Rb3LiU2Te6 [C2/m] | r²SCAN+rVV10 | U-projected spin moment magnitude from a calculation with spin-orbit coupling: 2.07 μB | net spin moment with SOC: 3.82 μB per formula unit
Ac4LiO8Rh [Cmmm] | DFT-r2SCAN | Rh-projected spin moment magnitude from a calculation with spin-orbit coupling: 1.05 μB
CsF5Np [C2/c] | r²SCAN+U | Np-projected spin moment magnitude from a calculation with spin-orbit coupling: 2.41 μB
Ti4NiIr3 [I4/mmm] | DFT-r2SCAN | Ti-projected spin moment magnitude from a calculation with spin-orbit coupling: 0.18 μB | Ni-projected spin moment magnitude from a calculation with spin-orbit coupling: 0.36 μB
Tl3Zn2MnF9 [P-3m1] | r²SCAN+U | Mn-projected spin moment magnitude from a calculation with spin-orbit coupling: 4.28 μB
Na3Pu2S6Sn [C2/m] | DFT-r2SCAN | Pu-projected spin moment magnitude from a calculation with spin-orbit coupling: 4.23 μB | net spin moment with SOC: 8.70 μB per formula unit
MoSn4Zn [I4/mcm] | DFT-r2SCAN | Mo-projected spin moment magnitude from a calculation with spin-orbit coupling: 0.31 μB | net spin moment with SOC: 0.46 μB per formula unit
K3O6Rb2W [C2/m] | DFT-r2SCAN | O-projected spin moment magnitude from a calculation with spin-orbit coupling: 0.16 μB | net spin moment with SOC: 1.00 μB per formula unit
AlNi14Pt [Amm2] | DFT-r2SCAN | Pt-projected spin moment magnitude from a calculation with spin-orbit coupling: 0.20 μB | net spin moment with SOC: 9.43 μB per formula unit
Ce6Pa4O19 [Cm] | DFT-r2SCAN | Ce-projected spin moment magnitude from a calculation with spin-orbit coupling: 0.79 μB | net spin moment with SOC: 5.70 μB per formula unit
AgEuSb [P63/mmc] | r²SCAN+rVV10 | Eu-projected spin moment magnitude from a calculation with spin-orbit coupling: 6.86 μB | net spin moment with SOC: 6.98 μB per formula unit
UCm4O10 [I4/m] | DFT-r2SCAN | U-projected spin moment magnitude from a calculation with spin-orbit coupling: 0.21 μB | absolute local spin moment on curium including SOC: 5.90 μB | net spin moment with SOC: 25.28 μB per formula unit